First-principles data

When TaNb₂CN₂ (space group Cm, #8) is calculated with PET-OMat-S (machine-learned potential), the enthalpy of formation is -0.90 eV per atom.

When Ba₂Sr₂Zn₄Si₃Ge (space group I4mm, #107) is calculated with r2SCAN+SOC, the enthalpy of formation is -0.44 eV per atom.

When MgAu₂F₈ (space group C2/m, #12) is calculated with r2SCAN+rVV10, the enthalpy of formation is -1.91 eV per atom.

When TiIn₃ (space group I4/mmm, #139) is calculated with PBEsol, the enthalpy of formation is -0.11 eV per atom.

When Mo₂Rh (space group I4/mmm, #139) is calculated with HSE06 (remark: doubtful: it includes the strain energy of another functional's geometry), the enthalpy of formation is -0.07 eV per atom.

We ran AM05 on Hg₅SSe₃Te (space group Imm2, #44) (remark: doubtful: it includes the strain energy of another functional's geometry) and found that its enthalpy of formation is -0.27 eV per atom.

When PdPt3S4 (space group C2/m) is calculated with PBEsol, the enthalpy of formation is -0.18 eV per atom.

When Cs₂Na₂STe (space group P4mm, #99) is calculated with PBEsol, the enthalpy of formation is -1.04 eV per atom.

We ran r2SCAN+SOC on ZrTa₂TiSi₂ (space group Cm, #8) and found that its enthalpy of formation is -0.67 eV per atom.

We ran r²SCAN on Au2Cu2SnIn (space group I4mm) and found that its enthalpy of formation is -0.11 eV per atom.

We ran HSE06 on W₂V₃MoCr₂ (space group I4mm, #107) and found that its enthalpy of formation is 0.18 eV per atom.

We ran PBEsol on Li₂YScS₄ (space group P2/m, #10) and found that its enthalpy of formation is -1.87 eV per atom.

When YIrH₆ (space group R-3m, #166) is calculated with PET-OMat-S (machine-learned potential), the enthalpy of formation is -0.46 eV per atom.

When Mg₃SnSe₄ (space group I-42m, #121) is calculated with LDA (remark: doubtful: it includes the strain energy of another functional's geometry), the enthalpy of formation is -0.91 eV per atom.

When TiSi₃C₄ (space group P3m1, #156) is calculated with MS-B86bl, the enthalpy of formation is -0.17 eV per atom.

When ScInZn₂Rh₂O₈ (space group C2/m, #12) is calculated with PBEsol, the enthalpy of formation is -1.62 eV per atom.